DFT results

β-Si$_{3}$N$_{4}$(0001) termination carrying 6.0 NH$_{2}$ + 6.0 NH per nm², N atom (in C4H14HfN3; bonded to 2 H and Hf; accepting an H bond from N) of the adsorbed product of the step N-Hf(NMe2)3* + NH3 → N-Hf(NH2)(NMe2)2* + HNMe2 (earlier: Hf(NMe2)4 binds at N-H and loses NMe2 as HNMe2), at a coverage of 0.67/nm² / r²SCAN ΔSCF on r²SCAN+rVV10 geometries (remark: not checked against measurements; the product may have lower forms) / N 1s core-level shift with respect to N bound to 3 H atoms in gaseous NH$_{3}$: -4.35 eV / N 1s initial-state shift vs. N bound to 3 H in NH$_{3}$(g): -1.70 eV / N 1s final-state shift (screening part only) vs. N bonded to 3 H in NH$_{3}$(g): -2.65 eV
pristine p(2×2)-reconstructed Si(100) with buckled dimers, N atom (bonded to 2 H and C, and to Si of the surface) of intact adsorbed MeNH2, at a coverage of 0.85/nm² / HSE06 ΔSCF on r²SCAN+rVV10 geometries (remark: not checked against measurements) / core-level N 1s binding-energy shift (relative to N bonded to 2 H and C in gaseous MeNH2): 1.51 eV
O(2×1)/Mo(110) with threefold-hollow adsorption at θ_O = 0.5, N atom (bonded to 2 H, and to 2 Mo of the surface) of intact adsorbed NH2, at a coverage of 0.89/nm² / PBEsol ΔSCF on r²SCAN+rVV10 geometries (remark: not checked against measurements) / E$_{B}$(N 1s) + Φ(adsorbate-free surface) − E$_{B}$(N 1s of N bonded to 3 H in gas-phase NH$_{3}$): -2.20 eV
SiO2 on Si3N4 (model 2), N atom (bonded to 3 Si at 1.70 to 1.75 Å; 6.5 Å into the amorphous Si3N4 from the interface) in a stack / HSE06 ΔSCF (remark: atoms' shifts narrowly missed their lab check; one small model of the interface) / ΔE$_{B}$(N 1s) referenced to the average line position inside the a-Si$_{3}$N$_{4}$ layer: 0.31 eV
bare monoclinic ZrO2(-111), N atom (in C9H24HfN3; bonded to 2 C and Hf) of the adsorbed product of the step Hf(NEtMe)4 → Hf(NEtMe)3* + NEtMe*, coverage 0.75 per nm² / PBEsol ΔSCF on r²SCAN+rVV10 geometries (remark: not checked against measurements; the product may have lower forms) / N 1s BE shift with respect to N attached to 2 C and one Hf in gas-phase tetrakis(ethylmethylamino)hafnium: 0.06 eV
Ir(111) with a quarter monolayer of O adsorbed at fcc hollows in a (2×2) pattern, N atom (in N2; bonded to N) of reacted N2O (split into N2 (on Ir) and O (on Ir)), at a coverage of 0.98/nm² / r²SCAN ΔSCF on r²SCAN+rVV10 geometries (remark: not checked against measurements; other products may be lower) / core-level N 1s binding-energy shift (relative to N bonded to N and O in gaseous N2O, after adding the adsorbate-free surface's work function): -7.88 eV / initial-state part of the N 1s shift (relative to N bonded to N and O in gaseous N2O, after adding the adsorbate-free surface's work function): -2.83 eV / final-state (screening) part of the N 1s shift (relative to N bonded to N and O in gaseous N2O, after adding the adsorbate-free surface's work function): -5.05 eV
β-gallium oxide (C2/m), C substituting for O complexed with N substituting for O, charge -1, on the O site with 3 Ga at 1.84 to 1.94 Å, atom: N with 1 C at 1.56 Å and 3 Ga at 1.92 to 2.00 Å, part of the defect / PBEsol ΔSCF on r²SCAN geometries (remark: such values missed their lab check) / ΔE$_{B}$(N 1s) relative to N_O (q = -1): 1.70 eV
GaN (gallium nitride), P substituting for N complexed with an interstitial H atom, charge +1, atom: N with 1 H at 1.02 Å and 3 Ga at 1.95 to 1.98 Å, 1.0 Å from the defect / PBEsol ΔSCF on r²SCAN geometries (remark: such values missed their lab check) / N 1s XPS chemical shift relative to the defect-free host: 1.03 eV